Computed values

Calculations on gaseous FeH(CO) (name: carbonylhydridoiron) with ωB97X-D3(BJ) yield a Hirshfeld charge on the Fe atom of 0.27 e, a Hirshfeld charge on the H atom of -0.21 e, a Hirshfeld charge on the carbonyl ligand of -0.06 e, a Hirshfeld spin population on the Fe atom of 3.20, a Hirshfeld spin population on the H atom of -0.02 and a Hirshfeld spin population on the carbonyl ligand of -0.18. With ωB97X-D3(BJ), we obtain for gaseous Fe(CO)(NO)2⁻ (doublet, anion of: carbonyldinitrosyliron) a Hirshfeld charge on the Fe atom of -0.03 e, a Hirshfeld charge on the carbonyl ligand of -0.25 e, a Hirshfeld charge on each nitrosyl ligand of -0.36 e, a Hirshfeld spin population on the Fe atom of -2.01, a Hirshfeld spin population on the carbonyl ligand of 0.34 and a Hirshfeld spin population on each nitrosyl ligand of 1.33. With ωB97X-D3(BJ), we obtain for gaseous FeI(CO) (name: carbonyliodoiron) a Hirshfeld charge on the Fe atom of 0.31 e, a Hirshfeld charge on the I atom of -0.29 e, a Hirshfeld charge on the carbonyl ligand of -0.01 e, a Hirshfeld spin population on the Fe atom of 3.11, a Hirshfeld spin population on the I atom of 0.02 and a Hirshfeld spin population on the carbonyl ligand of -0.13. Calculations on gaseous Fe(CO)3 (name: tricarbonyliron) with ωB97X-D3(BJ) yield a Hirshfeld charge on the Fe atom of 0.08 e, a least positive Hirshfeld charge on one carbonyl ligand of -0.06 e, a most positive Hirshfeld charge on one carbonyl ligand of -0.01 e, a Hirshfeld spin population on the Fe atom of 1.91, a lowest Hirshfeld spin population on one carbonyl ligand of -0.08 and a highest Hirshfeld spin population on one carbonyl ligand of 0.08. Calculations on gaseous FeBr2(CO)4⁺ (doublet, cation of: dibromotetracarbonyliron) with ωB97X-D3(BJ) yield a Hirshfeld charge on the Fe atom of 0.03 e, a Hirshfeld charge on each Br atom of 0.10 e, a least positive Hirshfeld charge on one carbonyl ligand of 0.19 e, a most positive Hirshfeld charge on one carbonyl ligand of 0.20 e, a Hirshfeld spin population on the Fe atom of 0.01 and a Hirshfeld spin population on each Br atom of 0.49. Calculations on gaseous Fe(allyl)2⁻ (quartet, anion of: bis(allyl)iron) with ωB97X-D3(BJ) (remark: a ground state's spin is unsure) yield a Hirshfeld charge on the Fe atom of 0.10 e, a Hirshfeld charge on each allyl ligand of -0.55 e, a Hirshfeld spin population on the Fe atom of 2.85, a lowest Hirshfeld spin population on one allyl ligand of 0.07 and a highest Hirshfeld spin population on one allyl ligand of 0.08. With ωB97X-D3(BJ), we obtain for gaseous Fe(CO)4(SMe2)⁺ (doublet, cation of: tetracarbonyl(dimethyl sulfide)iron) a Hirshfeld charge on the Fe atom of 0.02 e, a least positive Hirshfeld charge on one carbonyl ligand of 0.11 e, a most positive Hirshfeld charge on one carbonyl ligand of 0.15 e, a Hirshfeld charge on the dimethyl sulfide ligand of 0.43 e, a Hirshfeld spin population on the Fe atom of 0.90 and a lowest Hirshfeld spin population on one carbonyl ligand of 0.01. Calculations on gaseous FeCl2 (name: iron dichloride) with ωB97X-D3(BJ) yield a Hirshfeld charge on the Fe atom of 0.51 e, a Hirshfeld charge on each Cl atom of -0.26 e, a Hirshfeld spin population on the Fe atom of 3.72 and a Hirshfeld spin population on each Cl atom of 0.14.